DFT results

PBEsol on rescaled r²SCAN geometries predicts that N at a vacancy trap on the Ti sublattice of orthorhombic TiSi$_2$ [Cmcm] (N with 3 Si and 1 Ti neighbors) (remark: not checked against measurements) has an interstitial N–vacancy binding energy without zero-point correction (positive = attractive) of 0.88 eV and a trapping energy of interstitial nitrogen at the vacancy (positive if trapping is favourable, including r2SCAN zero-point energy) of 0.88 eV.
RPBE on rescaled r²SCAN geometries predicts that N at a vacancy trap on the Ni sublattice of cubic NiSi$_2$ [Fm-3m] (N in 3-fold Si coordination) (remark: not checked against measurements) has an interstitial N–vacancy binding energy without zero-point correction (positive = attractive) of 1.07 eV and a trapping energy of interstitial nitrogen at the vacancy (positive if trapping is favourable, including r2SCAN zero-point energy) of 1.08 eV.
RPBE on rescaled r²SCAN geometries predicts that N trapped at a vacancy of Si in Mo3Si [Pm-3n] (N next to 4 Mo, one Mo atom moved from its own site to a site of Si) (remark: not checked against measurements) has an interstitial N–vacancy binding energy without zero-point correction (positive = attractive) of 2.14 eV and a trapping energy of interstitial nitrogen at the vacancy (positive if trapping is favourable, including r2SCAN zero-point energy) of 2.15 eV.